Simulation summary

HSE gives As_{B}-Si_{B} in cubic boron monoarsenide in F-43m (ground-state configuration in each charge state) (remark: the pair may not be bound; not checked against measurements) a min eig(Pij), elastic dipole tensor, q = +1, EF − E_VBM = 0 (positive for expansion) of 24.2 eV, a middle of the three eigenvalues of the elastic dipole P, charge state q = +1, Fermi level pinned at the VBM, P > 0 for expansion of 26.9 eV and a highest principal component of the elastic dipole tensor, P_max (charge state +1, Fermi level at the valence band maximum, positive for expansion of the host) of 35.0 eV.
ωB97X-D3(BJ) gives an intermediate of the gas-phase ligand exchange Ru(MeCp)2 + Al(CH3)3 → Ru(MeCp)(CH3) + Al(MeCp)(CH3)2 (singlet spin state, old bonds retained alongside the new) a r(Al–C) for the bond made in the reaction of 2.23 angstrom and an Al–C Mayer BO (bond made in the reaction) of 0.64.
rev-vdW-DF2 gives the band of the bend of SiH bonded to Cl and two Ir (the higher in wavenumber of 2 such; one mode per cell) at the reacting site before the step SiH2Cl* → SiH2* + Cl* (earlier: SiH2Cl2 dissociates at its bond to Cl) on bare Ir(111) (1.0 nm² cell) (remark: not checked against measurements; one H had left the Si atom beforehand, which the equation doesn't show) an infrared intensity per cell for polarization perpendicular to the surface of 11 km/mol.
RPBE on rescaled r2SCAN geometries predicts that a free-standing 0.37 nm thick (010) film of Ni2Si in Pnma (2 atomic layers, 300 K, current along [001]) (remark: not checked against measurements) has a G_ball/W of 5.01 G₀/nm, a G_ballistic/A of 1.03 ×10¹⁵ S/m², a ballistic conductance per unit area normalised by its bulk value of 1.75 and an electrical conductivity normalized to the bulk value for the same constant relaxation time of 1.47.
rev-vdW-DF2 predicts that an ordered monolayer of the phosphonic acid C6H2F5O3P (R-PO(OH)2 → RPO3H* + ½ H2, R = pentafluorophenyl) on clean Mo(110) (coverage 2.86 molecules nm⁻², 1 per surface cell) (remark: this kind of calculation missed its lab check) has a ML thickness (top atom of uncoated substrate to top atom of film, leaving out H) of 7.3 angstrom.
r2SCAN on r2SCAN+rVV10 geometries gives a surface Si atom (bonded to Si and 4 Ti, and to Zr of the adsorbate; 0.3 Å below the adsorbate-free surface's top heavy atom) beside intact adsorbed Zr(NMe2)4 on pristine C54 TiSi2(001) (areal coverage of 0.64 per square nanometer) (remark: the thin slab distorts; the surface is metastable, as it has a lower form; a bond of the surface opens) a Bader charge on Si in the ground state of -0.94 e and a Bader charge on core-ionised Si, counting the hole's positive charge of -1.43 e.
r²SCAN gives an O atom (bonded to 2 In and 1 Zn; 3.00 Å from the defect) at interstitial H (charge -1; as a hydroxyl; nearest metals Zn at 2.6 Å, In at 2.7 Å, Ga at 2.8 Å, Zn at 2.8 Å and In at 2.8 Å) in a-In–Ga–Zn–O with cation ratio In:Ga:Zn = 5:1:6 (remark: not checked against measurements; a learned potential made the glass; it may ionize in a larger cell; metals trap two of the electrons, and in HSE06 such forms are almost never as stable as charge +1; without the cell's charged background, about 0.2 eV higher per unit of positive charge; with the core hole its sign may differ) an O 1s binding energy shift in the initial-state approximation, relative to the O mean in the pristine film of -0.30 eV and a defect-induced initial-state shift in the O 1s binding energy of the same atom of -0.02 eV.
r2SCAN+rVV10 gives the etch step (*N)(*O)2Si(NH2) + HF(g) → (*N)(*O)2SiF + NH3(g) (HF replacing NH2) on amorphous Si2N2O surface with 1.7 NH2/nm², 3.4 OH/nm² and 3.4 NH/nm² (central Si with r(Si–O) = 1.63, 1.64 Å and r(Si–N) = 1.71, 1.72 Å before reaction, scissile bond 1.71 Å, A_cell = 1.18 nm²) (remark: one patch of a glass that a learned potential made; one site of one small amorphous model; the surface is metastable, as it has a lower form) a Hirshfeld (stockholder) charge of the reacting nitrogen atom in the activated complex of -0.12 e, a Hirshfeld (stockholder) charge of the reacting fluorine atom in the activated complex of -0.29 e and a Hirshfeld (stockholder) charge of the reacting hydrogen atom in the activated complex of 0.13 e.
r²SCAN gives a Zn atom (bonded to 4 O; 3.84 Å from the defect) at interstitial H (charge +1; as a hydroxyl; nearest metals Zn at 2.3 Å, Zn at 2.4 Å, Zn at 2.4 Å, Ga at 2.6 Å and Zn at 3.1 Å) in amorphous Ga-Zn oxide (Ga:Zn = 1:5) (remark: such values missed their lab check; a learned potential made the glass; includes a lasting rearrangement of the glass) a ⁶⁷Zn NMR quadrupolar coupling parameter C_Q of 17.7 MHz and an asymmetry ηQ of the quadrupole coupling tensor of 0.60.
HSE gives the Ir_{Ti} defect in rutile (titanium(IV) oxide) (total spin moment of 2 μB in the +1 charge state and 1 μB in the 0 charge state) (remark: depends on the cell's size; such barriers missed their lab check, and real ones can be far lower) a ΔEb for electron capture, q = +1 (classical, from potential energy curves along the configuration coordinate) of 0.58 eV and a Marcus activation energy for electron capture by the defect in charge state +1 of 0.47 eV.
DD-PBE0 on HSE06 geometries predicts that Ca_{Ga}-Mg_{Ga} in alpha-gallium mononitride (Q = -1, S = 1/2, point group ~Cs) has a total calcium spin population of 0.05 electrons, a total gallium spin population of -0.01 electrons, a total magnesium spin population of 0.00 electrons and a total nitrogen spin population of 0.96 electrons.
GGA-PBEsol gives the band of the umbrella of CH3 bonded to N (mixed with the antisymmetric deformation of CH3 bonded to N; 6 modes per cell) at the reacting site after the step La-O-H* + Hf(NMe2)4 → La-O-Hf(NMe2)3* + HNMe2 (earlier: LaCp3 binds at O-H and loses Cp as CpH, then H2O replaces the grafted group's Cp with OH, releasing CpH (twice)) on α-cristobalite SiO2(101) surface with 4.9 single silanol groups per nm² (lateral cell size 1.6 nm²) (remark: such values missed their lab check in r2SCAN+rVV10; another conformer than in r2SCAN+rVV10; other bonds also changed, which the equation doesn't show; the product may have lower forms) a harmonic band position averaged over modes with intensities as weights of 1387 cm^-1.
PBEsol on HSE06 geometries predicts that the Co_{Ga} defect in indium gallium zinc oxide in P2/m (Ga and Zn ordered in rows, charge -1, spin 3/2, about Cs symmetry, nucleus: Co with 5 O at 2.00 to 2.26 Å, part of the defect and with the most spin) (remark: not checked against measurements) has a cobalt-59 electric quadrupole coupling constant eQV_zz/h of -72.4 MHz.
transition-state theory on HSE06-D3(BJ)//r2SCAN+rVV10 gives the reaction H2 → H* + H* (dissociative adsorption) on uncovered monoclinic WO3(001) (1.08 nm² slab cell) (remark: r2SCAN+rVV10 missed its lab check on barriers) a log10(rate/s⁻¹) per free site from the gas at 1 Torr, 100 °C of -10.8, a log10(rate/s⁻¹) per free site from the gas at 1 Torr, 200 °C of -7.9, a log10(rate/s⁻¹) per free site from the gas at 1 Torr, 300 °C of -6.0 and a log10(rate/s⁻¹) per free site from the gas at 1 Torr, 400 °C of -4.7.
r²SCAN predicts that an O atom (bonded to 1 In and 2 Ga; 3.93 Å from the defect) at an O vacancy holding two H (charge 0; as two H on metals; the missing O was bonded to 1 In and 2 Ga; nearest metals Ga at 1.6 Å, Ga at 2.1 Å, In at 2.4 Å, Ga at 3.2 Å and Ga at 3.6 Å) in In-Ga-O in the amorphous phase (In:Ga at. ratio 1:5) (remark: such values missed their lab check; a learned potential made the glass) has a ¹⁷O quadrupolar coupling constant C_Q of 5.19 MHz and an asymmetry ηQ of the quadrupole coupling tensor of 0.35.
rev-vdW-DF2 gives CH2CHNH2(ads) on NiAl(100) with Al termination (remark: this method missed its lab check) an E_ads (negative if bound) of -2.59 eV and an energy of formation from CH4(g), NH3(g) and H2(g) of 0.21 eV.